[r²SCAN] orthorhombic SnAg2SrO4 [Pbcm]: calculated smallest direct band-gap energy E_g,dir = 1.59 eV
[HSE06] MnTiN2 [P3m1]: calculated smallest direct band-gap energy E_g,dir = 1.85 eV
[AFQMC on cohesion (against r2SCAN+rVV10)] orthorhombic Mg3Rb2GeP4 [C222]: auxiliary-field quantum Monte Carlo correction to the cohesive energy = -0.12 eV/atom
[HSE06] monoclinic AlB3C3 [C2/m]: calculated electronic band gap = 2.26 eV
[PBEsol] SrFe4C3 [P4/mmm]: E_form = 0.02 eV/atom
[HSE06] T′-lanthanum copper oxide [I4/mmm]: calculated smallest direct band-gap energy E_g,dir = 2.63 eV, ρ = 6.72 g/cm3, formation energy ΔE_cp relative to the most competing phases = -4 meV per atom; vs experiment: La2CuO4 (Cmce): density = 7.03 g/cm³ (single crystal, annealed in N2)
[r2SCAN+U+rVV10] orthorhombic GaCo2BiO5 [Cmcm]: E_form = -1.47 eV/atom
[r2SCAN+rVV10] triclinic InAu2YSe5 [P1]: average volume per atom = 26.7 Å^3/atom
[r²SCAN] monoclinic RuBa2O6 [P21/c]: ρ = 5.76 g/cm3, formation energy ΔE_cp relative to the most competing phases = 5 meV per atom, cohesive energy E_c = 4.97 eV/atom, DOS(E_F) = 0.38 per eV per atom
[r²SCAN] orthorhombic Co3B2 [Pnma]: calculated electronic band gap = 0.00 eV
[r2SCAN+U] Y2MgMoO6 [Pmmn]: average volume per atom = 13.2 Å^3/atom
[r²SCAN] rhombohedral Cr2ScN2 [R-3m]: ρ = 5.29 g/cm3, formation energy ΔE_cp relative to the most competing phases = 115 meV per atom, cohesive energy E_c = 5.23 eV/atom, DOS(E_F) = 0.02 per eV per atom
[PBEsol+DMFT at 600 K with a fixed double counting, paramagnetic] hexagonal CrTiGe [P-62m], double counting: fixed, bands: pbesol, kelvin: 600: DMFT gap in the paramagnetic phase = 0.0 eV, m*/m_band (DMFT) = 1.96, Sommerfeld constant per formula unit calculated within DMFT = 26.2 mJ/(mol K²), largest PM-state long-lived site magnetic moment along one axis calculated with DMFT = 1.12 μB, largest equal-time local moment along one axis in DMFT = 2.27 μB
[r²SCAN] tetragonal Pd2Rh [I4/mmm]: ρ = 12.03 g/cm3, formation energy ΔE_cp relative to the most competing phases = 13 meV per atom, cohesive energy E_c = 4.53 eV/atom, DOS(E_F) = 1.43 per eV per atom
[r2SCAN+rVV10] MoMn3As3 [C2/m]: E_form = -0.33 eV/atom
[r²SCAN] PdRu2O4 [P-1]: calculated electronic band gap = 0.00 eV
[r²SCAN] monoclinic Ti2BaSe5 [P21/m]: magnetic moment per atom = 0.00 μ_B/atom
[r2SCAN+rVV10] InBi [P4/nmm]: magnetic moment per atom = 0.00 μ_B/atom
[diffusion Monte Carlo on cohesion (with LDA's fixed nodes, against r2SCAN+rVV10)] Si2O3I2 [P321]: DMC correction to the cohesive energy = 0.01 eV/atom
[r2SCAN+rVV10] monoclinic CrInZn2S5 [P21/c]: average volume per atom = 20.7 Å^3/atom
[r2SCAN+rVV10] triclinic Ge3As2Se3 [P1]: ρ = 4.87 g/cm3, formation energy ΔE_cp relative to the most competing phases = 12 meV per atom, cohesive energy E_c = 3.50 eV/atom
[r2SCAN+rVV10] monoclinic GeMo2O7 [C2]: ρ = 5.31 g/cm3, cohesive energy E_c = 5.51 eV/atom
[r2SCAN+U] orthorhombic Os2MnO6 [Pbcn]: maximum on-site magnetic moment = 3.84 μB, saturation magnetization = 0.00 T, energy by which FM order is favored over the best competing order = -104 meV per magnetic atom
[r2SCAN+U] CaFe2O4 [P21]: maximum on-site magnetic moment = 3.69 μB, saturation magnetization = 0.00 T, energy by which FM order is favored over the best competing order = -266 meV per magnetic atom; vs experiment: CaFe2O4 (Pnma): ordered moment = 4 μB (for Fe, 4.2 K)
[r²SCAN] monoclinic V7Nb10Ge3 [C2/m]: E_form = -0.22 eV/atom
[r²SCAN] LuScVFe3 [P63mc], (10-10) surface: E_vac − E_F = 3.30 eV
[r2SCAN+rVV10] triclinic NbZnF6 [P-1] (remark: the magnetic order is undecided): magnetic moment per atom = 0.00 μ_B/atom
[HSE06] BiNbReO6 [P21/c]: calculated electronic band gap = 2.10 eV
[r2SCAN+U] monoclinic V8LiO12 [Cc]: ρ = 4.51 g/cm3, formation energy ΔE_cp relative to the most competing phases = 16 meV per atom
[r²SCAN] Ca2PdZrO6 [R-3]: average volume per atom = 12.2 Å^3/atom
[r²SCAN] tetragonal SnBiBaF7 [P4mm]: average volume per atom = 15.1 Å^3/atom
[r2SCAN+rVV10] tetragonal Ti3InN3 [P4/nmm]: ρ = 5.91 g/cm3, formation energy ΔE_cp relative to the most competing phases = 97 meV per atom, cohesive energy E_c = 6.18 eV/atom, DOS(E_F) = 0.38 per eV per atom